Co3GaAl2 (P4/mmm), (110) surface, ending in Co3GaAl2 over Co3GaAl2 | DFT (r2SCAN) | moment within spheres of topmost atoms (Co) 1.26 μB